* NpZrN2Te [P21/m, No. 11]: r2SCAN shifted to the HSE06 gap refractive index for 589 nm light polarised at an angle of 34° to the a-axis 3.44, principal refractive index at 589 nm (42° from b) 3.60, principal refractive index at 589 nm (axis inclined 23° to c) 3.76
* Sr6CdHf(BO3)6 [R-3, No. 148]: r2SCAN shifted to the HSE06 gap n⊥c (λ = 589 nm) 1.75, refractive index nc at 589 nm 1.77
* Na3Sr3SbP2 [P-62m]: r2SCAN+rVV10 shifted to the HSE06 gap n⊥c (λ = 589 nm) 3.23, refractive index nc at 589 nm 3.41
* RhRuF6 [R-3, No. 148]: r2SCAN shifted to the HSE06 gap n⊥c (λ = 589 nm) 2.40, refractive index nc at 589 nm 2.54
* C6H8Cl2N2Pd [P2/c, No. 13]: r2SCAN+rVV10 shifted to the HSE06 gap principal refractive index at 589 nm (axis inclined 9° to c) 1.66, refractive index at 589 nm nearly normal to the bc plane 1.93, refractive index at 589 nm for light polarized along b 1.94
* CaAg2(SeO3)2 [C2/m]: r2SCAN shifted to the HSE06 gap principal refractive index at 589 nm (axis inclined 27° to c) 1.95, refractive index at 589 nm for light polarized along b 2.06, refractive index for 589 nm light polarised at an angle of 54° to the a-axis 2.17
* Sr3PdGa10O20 [C2/m, No. 12]: r2SCAN shifted to the HSE06 gap refractive index at 589 nm normal to the bc plane 1.85, refractive index at 589 nm for light polarized along b 1.89, refractive index nc at 589 nm 1.93
* Rb2UBr4Cl2 [C2/m, No. 12]: r2SCAN+U shifted to the HSE06 gap principal refractive index at 589 nm (axis inclined 37° to c) 1.77, refractive index for 589 nm light polarised at an angle of 30° to the a-axis 1.80, refractive index at 589 nm for light polarized along b 1.82
* Rb3Y2InO6 [C2/m, No. 12]: r2SCAN shifted to the HSE06 gap refractive index n for 589 nm light polarised normal to (001) 1.84, index of refraction along a at a wavelength of 589 nm 1.91, refractive index at 589 nm for light polarized along b 1.91
* CsTlNpSe3 [P21/m, No. 11]: r2SCAN+rVV10 shifted to the HSE06 gap refractive index for 589 nm light polarised at an angle of 16° to the a-axis 2.74, refractive index at 589 nm for light polarized along b 3.20, principal refractive index at 589 nm (axis inclined 23° to c) 3.32
* Ce2ThS5 [Pnma, No. 62]: r2SCAN shifted to the HSE06 gap index of refraction along a at a wavelength of 589 nm 2.65, refractive index at 589 nm for light polarized along b 2.75, refractive index nc at 589 nm 2.64
* CuAu2F8 [P21/c, No. 14]: r2SCAN shifted to the HSE06 gap refractive index n for 589 nm light polarised normal to (001) 1.56, index of refraction along a at a wavelength of 589 nm 1.85, refractive index at 589 nm for light polarized along b 1.86
* Y2SbH3 [C2/m, No. 12]: r2SCAN shifted to the HSE06 gap refractive index at 589 nm for light polarized along b 3.13, refractive index at 589 nm nearly normal to the bc plane 3.74, principal refractive index at 589 nm (axis inclined 6° to c) 3.87
* Mg6NiCoO8 [P4/mmm]: r2SCAN+U shifted to the HSE06 gap n⊥c (λ = 589 nm) 1.84, refractive index nc at 589 nm 1.85
* YPdF5 [P-1]: r2SCAN shifted to the HSE06 gap refractive index for 589 nm light polarised at an angle of 47° to the a-axis 1.49, principal refractive index at 589 nm (28° from b) 1.58, principal refractive index at 589 nm (axis inclined 18° to c) 1.59
* Tl2Rh2NpS6 [C2/m, No. 12]: r2SCAN shifted to the HSE06 gap principal refractive index at 589 nm (axis inclined 4° to c) 3.69, refractive index for 589 nm light polarised at an angle of 21° to the a-axis 3.87, principal refractive index at 589 nm (15° from b) 3.92